crystal, case, theory, remark, result
amorphous HfO2 with 6.7 OH per 100 Å² of surface, "reaction O-H* + Hf(MeCp)2Me2 → O-Hf(MeCp)2Me* + CH4 (Hf(MeCp)2Me2 = dimethylbis(methylcyclopentadienyl)hafnium) at a full inhibitor layer of (dimethylamino)trimethylsilane (bound by SiMe3(NMe2) + H* → SiC3H9* + C2H7N; 2.5 per nm²), lateral cell area: 1.19 nm²", ωB97M-V//r2SCAN+rVV10, "not checked against measurements; a surface atom is drawn up, over an unknown barrier; one patch of a glass that a learned potential made", "final-state energy with products adsorbed, relative to reactants at infinite separation -1.10 eV; reaction energy between isolated reactants and isolated products -0.85 eV"
β-gallium oxide, "vacancy-germanium pair (Vac_Ga–Ge_Ga), charge 0, spin 1, on the Ga site with 4 O at a mean 1.84 Å and the Ga site with 4 O at a mean 1.84 Å, about C2h symmetry, nucleus: Ga with 6 O at 1.92 to 2.08 Å, 1.98 Å from the atom with the most spin, mean of 4 alike", HSE06 hybrid DFT, -, ⁶⁹Ga quadrupole coupling constant 11.5 MHz; η_Q 0.19; Voronoi atomic spin population ρ -0.006 electrons; integrated s spin density inside the atomic PAW sphere -0.005 electrons; p-orbital spin population in the atom's PAW sphere -0.007 electrons; integrated d spin density inside the atomic PAW sphere 0.002 electrons
SiBr2I adsorbed on Si-terminated hexagonal MoSi2(10-11), -, r2SCAN+rVV10//rev-vdW-DF2, "the same calculation in rev-vdW-DF2 missed its lab check; the surface itself rearranges; some starts fell apart, so it may be short-lived", "E_f (vs. HBr(g), SiH4(g), HI(g), H2(g)) -3.54 eV"
an O vacancy holding two H in amorphous InGaZnO4 of low density (4.75 g/cm³), -, r2SCAN meta-GGA, a learned potential made the glass; not checked against measurements, "standard deviation of the easiest single hop's barrier height over sites, for H hopping from metal to metal in charge state 0 0.33 eV"